DFT results

Au4Sn3Sb (space group #139) / r2SCAN / stiffness coefficient c11: 164 GPa / stiffness coefficient c12: 48.4 GPa / stiffness coefficient c13: 45.6 GPa / stiffness coefficient c33: 156 GPa / stiffness coefficient c44: 4.3 GPa / stiffness coefficient c66: 4.1 GPa
Cu2AgZn8 (space group #12) / r2SCAN / stiffness coefficient c11: 166 GPa / stiffness coefficient c12: 99.0 GPa / stiffness coefficient c13: 60.4 GPa / stiffness coefficient c22: 132 GPa / stiffness coefficient c23: 99.9 GPa / stiffness coefficient c33: 176 GPa
Y4PNS2 (space group #10) / r2SCAN / stiffness coefficient c44: 85.4 GPa / stiffness coefficient c55: 82.1 GPa / stiffness coefficient c66: 75.7 GPa / stiffness coefficient c15: -20.3 GPa / stiffness coefficient c25: 22.1 GPa / stiffness coefficient c35: 0.3 GPa
ScHfPd2Al4 (space group #38) / r2SCAN / stiffness coefficient c11: 179 GPa / stiffness coefficient c12: 106 GPa / stiffness coefficient c13: 80.6 GPa / stiffness coefficient c22: 232 GPa / stiffness coefficient c23: 67.1 GPa / stiffness coefficient c33: 245 GPa
rutile-like manganese dicyanamide / r2SCAN / stiffness coefficient c44: 14.8 GPa / stiffness coefficient c55: 0.0 GPa / stiffness coefficient c66: 14.7 GPa
Hf4Co4Ge7 (space group I4/mmm) / r2SCAN / stiffness coefficient c11: 335 GPa / stiffness coefficient c12: 111 GPa / stiffness coefficient c13: 85.0 GPa / stiffness coefficient c33: 331 GPa / stiffness coefficient c44: 85.7 GPa / stiffness coefficient c66: 117 GPa
NiRuSi (space group Pnma) / r2SCAN / stiffness coefficient c44: 108 GPa / stiffness coefficient c55: 101 GPa / stiffness coefficient c66: 127 GPa
Ag5GaAl6 (space group #12) / r2SCAN / stiffness coefficient c11: 127 GPa / stiffness coefficient c12: 75.7 GPa / stiffness coefficient c13: 67.3 GPa / stiffness coefficient c22: 133 GPa / stiffness coefficient c23: 69.3 GPa / stiffness coefficient c33: 187 GPa
Ti3Rh (space group Cmcm) / r2SCAN / stiffness coefficient c44: 65.7 GPa / stiffness coefficient c55: 70.5 GPa / stiffness coefficient c66: 53.9 GPa
σ-Ni2P2O7 (space group P21/c) / r²SCAN+U / stiffness coefficient c44: 79.6 GPa / stiffness coefficient c55: 96.6 GPa / stiffness coefficient c66: 94.5 GPa / stiffness coefficient c15: 6.3 GPa / stiffness coefficient c25: 1.3 GPa / stiffness coefficient c35: 22.3 GPa
V2W3 (space group #2) / r2SCAN / stiffness coefficient c11: 409 GPa / stiffness coefficient c12: 192 GPa / stiffness coefficient c13: 205 GPa / stiffness coefficient c22: 404 GPa / stiffness coefficient c23: 216 GPa / stiffness coefficient c33: 387 GPa
K2CuH2F8 (space group P21/c) / r2SCAN / stiffness coefficient c46: 1.2 GPa
Ca2CuGa2 (space group #12) / r2SCAN / stiffness coefficient c46: 4.0 GPa
Pd5TlSe (space group #123) / r2SCAN / stiffness coefficient c11: 170 GPa / stiffness coefficient c12: 130 GPa / stiffness coefficient c13: 121 GPa / stiffness coefficient c33: 176 GPa / stiffness coefficient c44: 45.7 GPa / stiffness coefficient c66: 47.4 GPa
Cr5Se8 (space group #12) / r2SCAN / stiffness coefficient c44: 24.0 GPa / stiffness coefficient c55: 22.1 GPa / stiffness coefficient c66: 28.1 GPa / stiffness coefficient c15: 2.9 GPa / stiffness coefficient c25: 1.8 GPa / stiffness coefficient c35: 5.0 GPa
BaCaZnSn (space group F-43m) / r2SCAN / stiffness coefficient c11: 58.6 GPa / stiffness coefficient c12: 17.9 GPa / stiffness coefficient c44: 21.3 GPa
PdZrF6 (space group R-3) / r2SCAN / stiffness coefficient c11: 28.3 GPa / stiffness coefficient c12: -10.7 GPa / stiffness coefficient c13: 13.9 GPa / stiffness coefficient c33: 48.0 GPa / stiffness coefficient c44: 31.1 GPa / stiffness coefficient c14: -15.6 GPa
Co3Sn7 (space group Im-3m) / r2SCAN / stiffness coefficient c11: 191 GPa / stiffness coefficient c12: 60.1 GPa / stiffness coefficient c44: 38.3 GPa
MgW4Ir5 (space group #123) / r2SCAN / stiffness coefficient c11: 618 GPa / stiffness coefficient c12: 89.5 GPa / stiffness coefficient c13: 191 GPa / stiffness coefficient c33: 409 GPa / stiffness coefficient c44: 198 GPa / stiffness coefficient c66: 104 GPa
stannite-type Cu2HgGeTe4 / r²SCAN+rVV10 / stiffness coefficient c11: 74.1 GPa / stiffness coefficient c12: 44.8 GPa / stiffness coefficient c13: 45.8 GPa / stiffness coefficient c33: 70.8 GPa / stiffness coefficient c44: 31.4 GPa / stiffness coefficient c66: 31.0 GPa
V7Mo2 (space group #12) / r2SCAN / stiffness coefficient c44: 20.3 GPa / stiffness coefficient c55: 44.9 GPa / stiffness coefficient c66: 25.2 GPa / stiffness coefficient c15: 30.1 GPa / stiffness coefficient c25: 0.3 GPa / stiffness coefficient c35: -27.6 GPa
La8Ga2Ge (space group C2/m) / r2SCAN / stiffness coefficient c46: 0.7 GPa
YMoO4 (space group #15) / r²SCAN+U / stiffness coefficient c46: -4.9 GPa
CuTi4S8 (space group #216) / r2SCAN / stiffness coefficient c11: 112 GPa / stiffness coefficient c12: 56.2 GPa / stiffness coefficient c44: 43.4 GPa